With r2SCAN, we obtain for wurtzite GaN with 16.7% Zn and 16.7% Zr on the cation sublattice ((0001) film, +2% biaxial strain, one Ga32Zn8Zr8N48 SQS) (remark: not checked against measurements) a unit-cell dimension a of 3.339 Å and a unit-cell edge c of 5.139 Å.

With rev-vdW-DF2, we obtain for the transition state for diffusion of N into the Si-terminated MnP-type RhSi(011) surface (axes b < a < c, 1.3 N atoms/nm², between its most stable site up to 2.15 Å deep and that 2.15 to 4.3 Å deep) (remark: a whole plane shifted sideways, so it may depend on the slab's size) a vertical position of N above the clean surface's outermost atoms of -4.91 Å, a distance from the nitrogen atom to its nearest silicon neighbor of 1.72 Å, a distance from the nitrogen atom to its nearest rhodium neighbor of 2.04 Å and a Bader charge of the nitrogen atom of -1.60 e.

Calculations on the gas-phase reaction ZrMe4 + H2O → ZrMe3(OH) + CH4 with CCSD(T)//PBE0-D3(BJ) (remark: not checked against measurements; the reactants first form a complex; the barrier from the reactants' complex may be much higher) yield a one-step activation enthalpy at 298 K relative to the separated reactants of -12.6 kJ/mol.

With PBEsol, we obtain for NiSi2(132) (structure: fluorite (C1), reconstruction: none, vicinal to: (111), terrace termination: full Si-Ni-Si layer, edge termination: third lowest in PBEsol energy at mid-range μ, least coordinated atom: Ni (CN 4), Si deficiency relative to bulk and terraces: 1 per period) (remark: not checked against measurements) a work function Φ of 4.58 eV.

With PBEsol on rescaled r2SCAN geometries, we obtain for an unsupported 0.91-nm-thick nanosheet with (010) faces, made of orthorhombic SiTi (#62) (5 monolayers) (remark: not checked against measurements) an excess energy with respect to bulk at 0 K of 0.437 eV atom⁻¹ and an effective surface energy γ_eff at 0 K (excess energy per nominal area) of 2.18 J/m².

Calculations on the point defect Mn_Ga in monoclinic GaInO4Zn (#10) (Ga and Zn ordered in rows, charge +2, spin 1, about Cs symmetry, nucleus: In with 6 O at 2.13 to 2.28 Å, 3.61 Å from the atom with the most spin, mean of 2 alike) with DD-PBE0 on HSE06 geometries (remark: the isotropic part lacks core polarization) yield an isotropic hyperfine coupling constant a_iso for ¹¹⁵In of 5.31 MHz and an anisotropic ¹¹⁵In hyperfine interaction constant b (A∥ = a + 2b) of 1.28 MHz.

Calculations on the surface reaction CH3C(CH)NCHCHNC(CH2)CH3_ads → CH3C(CH)NCHCHNC(CH)CH3_ads + H_ads on NiAl(110), Al/Ni termination with rev-vdW-DF2 (remark: this method missed its lab check) yield a forward activation barrier from the adsorbed reactant of 0.39 eV.

Calculations on the reaction [CH3S]* + Hf(NMe2)4 → NMe2* + [CH3S]Hf(NMe2)3 (Hf(NMe2)4 = tetrakis(dimethylamido)hafnium) at a full inhibitor layer of methanethiol (bound by MeSH → CH3S* + ½ H2; 6.3 per nm²) on bare Ru(0001) (1.57 nm² cell, gas at 10 Pa) with transition-state theory on optB88-vdW//r2SCAN+rVV10 (remark: not checked against measurements; with estimated vibrations) yield a log10 of the site-normalized net reaction rate in s⁻¹ at 150 °C, with competing channels neglected of -27.5, a log10 of the site-normalized net reaction rate in s⁻¹ at 250 °C, with competing channels neglected of -23.6 and a log10 of the site-normalized net reaction rate in s⁻¹ at 350 °C, with competing channels neglected of -20.8.

Calculations on Si–O bond hydrolysis of Si(OCH2CH3)3-OCH2CH3 in water (associative pathway in pure water, 3 extra explicit H2O) with PBE0-D3(BJ)/SMD//B3LYP-D4 (remark: this method missed its lab check; in ωB97M-V/SMD it lies below a neighboring minimum, so is no barrier from that side) yield a Gibbs free energy of TS2 (2 H transfers) relative to the separated reactants at 25 °C of 91.1 kJ/mol and a free-energy change from the separated reactants to the third transition state at 25 °C (breaking of the Si-O bond and transfer of 2 H) of 91.6 kJ/mol.

Calculations on a Zn atom (bonded to 4 O at 1.97 to 2.09 Å) in amorphous InZnO_x (In/Zn = 1/3) (quenched, defect-free, sample ID 4) with LAK on r2SCAN geometries (remark: such values missed their lab check; a learned potential made the glass) yield a nuclear quadrupole coupling constant C_Q of ⁶⁷Zn of 21.4 MHz.

With r2SCAN+rVV10, we obtain for SiH3(NMe2) adsorbed on Si(100)-(2×1), with one OH and one H on each dimer, and every OH on the same side of the row (intact molecule, surface coverage 0.85 nm^-2) (remark: not checked against measurements) an Ead (negative values indicate attraction to the surface) of -0.62 eV.

With PBE0-D3(BJ)//ωB97X-D3(BJ), we obtain for the product complex of the gas-phase reaction Al(CH3CH(CH3)O)(CH3)2 + Si(OH)(CH3)(OSiH3)2 → Al(OSi(CH3)(OSiH3)2)(CH3)2 + CH3CH(CH3)OH (singlet; second reactant: a molecular model of a silanol beside a methyl; surface modeled: a low-k organosilicate) (remark: not checked against measurements) an enthalpy change from the free reactants at 298 K of -150.0 kJ/mol.